First-principles data

Q: What does TASK on r2SCAN geometries give for hexagonal SiC (4H, P6₃mc) with 3.0×10²¹ Mn atoms/cm³ occupying 6.25% of the C positions (periodic array of neutral dopants, site beside 4 Si (hexagonal), at the undoped r2SCAN lattice, site symmetry m, no spin-orbit coupling) (remark: not checked against measurements; another form is close in energy, and other methods may prefer it)?
A: The calculated mean energy of the minority-spin Mn d level in the gap (above the valence band edge) is 1.26 eV, the calculated bottom of the minority-spin Mn d level in the gap (above the valence band edge) is -0.16 eV, the calculated top of the minority-spin Mn d level in the gap (above the valence band edge) is 2.25 eV, the filling of the minority-spin Mn d level in the gap is 100 % and the share on Mn of the minority-spin Mn d level in the gap is 63 %.